[harmonic transition-state theory on r2SCAN+rVV10//rev-vdW-DF2] decomposition of adsorbed CHNH₂ to adsorbed CNH₂ and adsorbed H on silicon-terminated TiSi(210) (indexed with b < c < a) (remark: the same calculation in rev-vdW-DF2 missed its lab check on barriers): log10 of the rate constant of the forward reaction in s⁻¹ at 200 °C = 3.5, log10 of the rate constant of the forward reaction in s⁻¹ at 300 °C = 5.2, log10 of the rate constant of the forward reaction in s⁻¹ at 400 °C = 6.4, log10 of the backward rate constant in site⁻¹ s⁻¹ at 300 °C and unit coverages = 8.0
[RPBE on rescaled rev-vdW-DF2 geometries] I_Si in δ-Ni₂Si(100) (Ni termination, depth 3.1 Å), unit cell with b < a < c (remark: the same calculation in rev-vdW-DF2 missed its lab check on pure metals; the clean slab may be magnetic; metastable, as a structure with a displaced host atom lies lower): incorporation energy of I in place of Si (I supplied by gaseous HI minus ½ H₂, displaced atom going to crystalline Si) = 4.43 eV
[LAK + Boltzmann transport with a constant mean free path] intermetallic Hf₆CoBi₂ in P6̄2m, relaxed using the r2SCAN functional (remark: the same calculation in r2SCAN missed its lab check; so anisotropic that a polycrystal's value can lie far from the mean): ordinary Hall effect (OHE) coefficient in a weak a-axis magnetic field at 295 K (negative for electrons) = -2.18 ×10⁻¹⁰ m³/C, ordinary Hall coefficient R_0 in the low-field limit (T = 295 K, H ∥ c, negative for electrons) = 46.3 ×10⁻¹⁰ m³/C, direction-averaged ordinary low-field Hall coefficient R_H at 295 K (negative for electrons) = 14.0 ×10⁻¹⁰ m³/C
[PBEsol on rescaled r2SCAN geometries] CuAl2 in I4/mcm, C-O pair (interstitial C and interstitial O), θ phase structure, 96-site supercell (remark: not checked against measurements): E_b of the most stable configuration found (E_b > 0 for attraction) = 0.135 eV
[transition-state theory on optB88-vdW//r2SCAN+rVV10] a-Si₃N₄ with 4.3 NH₂/nm² and 4.3 NH/nm², reaction N-H* + MoCp2H2 → N-MoH2(C5H5)* + CpH (MoCp2H2 = bis(cyclopentadienyl)dihydridomolybdenum), 10 Pa gas pressure, 1.16 nm² cell (remark: r2SCAN+rVV10 missed its lab check on sticking probabilities; its edge-sharing tetrahedra may be unusually reactive; one patch of a glass that a learned potential made; the slab has a lower form): log10 of the net rate per site in s⁻¹ at 150 °C, ignoring competing reactions = -14.3, log10 of the net rate per site in s⁻¹ at 250 °C, ignoring competing reactions = -11.9, log10 of the net rate per site in s⁻¹ at 350 °C, ignoring competing reactions = -10.2, log10 of the net rate per site in s⁻¹ at 450 °C, ignoring competing reactions = -9.0
[r²SCAN] a Ti vacancy in a stack of amorphous HfO2 between TiN(001) electrodes, in the electrode's outer plane at interface 1, at a site bonded to 5 N + 1 O, 8.6×10¹³ per cm² (remark: one site in one model; only its sign was checked against measurements): electron barrier shift (positive for an increase in effective work function) = 0.15 eV
[r2SCAN+rVV10] adatom of S on the S face on free-standing monolayer WSSe (Janus 2H) (remark: not checked against measurements): formation energy in the 0 charge state from α-S = 1.19 eV
[PBEsol] α-quartz SiO2(0001) with 9.7 F per nm², band of the Si-F stretch of F bonded to Si (the lower in wavenumber of 2 such; one mode per cell), slab model with a cell area of 1.4 nm² (remark: not checked against measurements; rough, from few k-points): absolute IR intensity A per cell (E ∥ surface, both directions summed) = 1500 km/mol
[ωB97M-V//r2SCAN+rVV10] clean amorphous Al₂O₃ surface, reaction Al* + 3 CH3OH(g) → Al vacancy holding 3 H + Al(OCH3)3(g) at a top Al atom (originally bonded to 3 O), in-plane supercell area: 1.11 nm2 (remark: r2SCAN+rVV10 missed its lab check on which materials etch; one patch of a glass that a learned potential made): overall reaction energy per atom removed = -1.09 eV
[LAK on r2SCAN geometries] amorphous gallium zinc oxide with an atomic Ga:Zn ratio of 1:2, O atom (bonded to 1 Ga and 3 Zn; 2.85 Å from the defect) (the higher in coupling of 2 such) at an O vacancy holding two H (charge +2; as one H on metal and a hydroxyl; the missing O was bonded to 2 Ga and 1 Zn; nearest metals Ga at 1.8 Å, Ga at 1.9 Å, Zn at 2.3 Å, Zn at 2.7 Å and Zn at 3.6 Å) (remark: such values missed their lab check; a learned potential made the glass): ¹⁷O QCC (C_Q) = 3.51 MHz
[optB88-vdW//rev-vdW-DF2] adlayer of atomic Ti on Si/Ti-terminated C54-TiSi2(131) (axes a < b < c), periodic surface cell of 1.11 square nanometres (remark: not checked against measurements; the surface itself rearranges; lies above a mixture of thinner and denser layers in rev-vdW-DF2; the program warned about an electronic state): mean energy of formation per adsorbate from Ti(s) at 5.4 per nm² = 0.25 eV, mean energy of formation per adsorbate from Ti(s) at 7.2 per nm² = 0.23 eV
[BEEF-vdW on rescaled rev-vdW-DF2 geometries] CoAl(110) slab with one Sn atom substituted at the Co site 4.1 Å below its Al/Co-terminated surface (remark: the same calculation in rev-vdW-DF2 missed its lab check on pure metals): substitution energy (Sn taken from solid α-Sn, Co returned to ferromagnetic solid Co) = 4.04 eV
[LAK on r2SCAN geometries] In-Ga-Zn oxide (amorphous, 5:1:6 metal atomic ratio), Zn atom (bonded to 4 O at 1.90 to 2.11 Å), non-defective cell, melt-quench realization 4 (remark: such values missed their lab check; a learned potential made the glass): C_Q(⁶⁷Zn) = 29.3 MHz
[HSE06] H_i point defect near the interface of a-Al₂O₃ on a-InGa₃Zn₂O₈, site in a-Al₂O₃ at 0.6 Å from interface no. 1, coordinated by 1 O in the +1 state and by 2 O in the -1 state (remark: one site in one model; one charge is only metastable; the H stays a proton, with its electrons on the stack's own atoms; this method missed its lab check; includes rebonding): vertical transition level relative to the a-InGa₃Zn₂O₈ valence band maximum, q = 0 → +1 = 0.67 eV, relaxation energy after the vertical transition from charge 0 to +1 = 4.53 eV, total mass-weighted displacement, +1/0 = 17.9 amu^½ Å
[r2SCAN-D4//ωB97X-D3(BJ)] gaseous CoCp(CO), name: carbonyl(cyclopentadienyl)cobalt (remark: the singlet is spin-contaminated, so the true gap is probably about twice this): electronic energy difference (singlet minus triplet) = 0.49 eV
[HSE06 on r2SCAN geometries] In-Ga-Zn oxide (amorphous, 3:1:1 metal atomic ratio), O atom (bonded to 3 In and 1 Ga; 3.85 Å from the defect) at an O vacancy holding two H (charge 0; as two H on metals; the missing O was bonded to 2 In and 2 Zn; nearest metals Zn at 1.9 Å, In at 2.2 Å, Zn at 2.5 Å, In at 2.5 Å and Zn at 3.0 Å) (remark: such values missed their lab check; a learned potential made the glass): ¹⁷O QCC (C_Q) = 3.51 MHz
[CCSD(T)//ωB97X-D3(BJ)] gas-phase dissociative attachment (e + Zr(OH)₄ → OH + Zr(OH)₃⁻) (remark: not checked against measurements): thermochemical onset at 0 K = 5.04 eV
[B2GP-PLYP-D3(BJ)//ωB97X-D3(BJ)] gas-phase DEA reaction MoFCl + e⁻ → MoF + Cl⁻ (remark: not checked against measurements): thermochemical onset at 0 K = 0.60 eV
[r²SCAN] baddeleyite-type HfO₂, W_Hf defect, total magnetic moment 2 μB for q = -2 and 1 μB for q = -3, metastable configuration at q = -3 (remark: one charge is never the lowest (negative U); the same atoms are lower as another defect; one charge would lose its carrier to a band): offset ΔQ of the potential energy curve minima for charge states -2 and -3 = 7.08 amu^½ Å, largest shift in atomic position between the relaxed -2 and -3 charge states = 0.89 Å
[PBEsol] intermetallic Al₃Ni in Pnma, random distribution of Al on the Ni sublattice, 6.2 defects per 100 lattice sites, i.e. 25% of the Ni sublattice (remark: many defects may have changed form on relaxing; a cell changed shape, which a film might not allow): density ρ = 3.60 g cm⁻³, volume change relative to the perfect crystal with the same number of lattice sites (uncertainty at least 0.5 percentage points) = 5.6 %
[r2SCAN+rVV10] BCl3 adsorbed on bare Mo(110), coverage 0.89 per nm², intact (remark: at best metastable, as a reacted form is lower in r2SCAN+rVV10): Bader net charge on the adsorbed molecule or its fragments = -0.94 e, Φ(with adsorbate) − Φ(without adsorbate) = -0.26 eV
[transition-state theory on ωB97M-V//PBE0-D3(BJ)] gas-phase reaction MoBr4 + SiH4 → MoHBr3 + SiH3Br (remark: not checked against measurements; oxidative addition wasn't searched): log10(k′/s⁻¹), with k′ the pseudo-first-order rate constant at 100 Pa co-reactant and 200 °C = -7.3, log10(k′/s⁻¹), with k′ the pseudo-first-order rate constant at 100 Pa co-reactant and 300 °C = -5.4, log10(k′/s⁻¹), with k′ the pseudo-first-order rate constant at 100 Pa co-reactant and 400 °C = -4.0
[optB88-vdW//rev-vdW-DF2] Ru(CH₂CHCHCH₂)(CO)₃* + O* → Ru(CO)₃* + CH₂CHCHCH₂O* on Ru(0001) (remark: the same calculation in rev-vdW-DF2 missed its lab check; the saddle is only one stage's, and another may be higher; a much lower path may exist; DFT didn't follow the whole path): activation barrier with respect to the separately adsorbed reactants = 2.71 eV
[r2SCAN on HSE06 geometries] sinoite (Si₂N₂O), Va_Si-Va_O, charge 0, spin 1, about C1 symmetry, nucleus: N with 2 Si at 1.69 Å, with the most spin (remark: the ground state is unsure; in a test radical the isotropic part was over 25% off the all-electron value): isotropic part of the nitrogen-14 hyperfine tensor = 33.1 MHz, axial part b of the ¹⁴N hyperfine interaction (A∥ = a_iso + 2b) = 17.9 MHz